crystal  system  method  remark  stable charge with the Fermi level at the VBM of amorphous In2O3 [e]  stable charge with the Fermi level at the CBM of amorphous In2O3 [e]
indium vacancy with 3 incorporated hydrogen atoms near the interface of amorphous HfO2 on amorphous In2O3  distance from interface 1 into the amorphous In2O3: 3.0 Å  HISS  one site in one model; shallow levels aren't counted; includes a wider rearrangement of the stack  6  0.00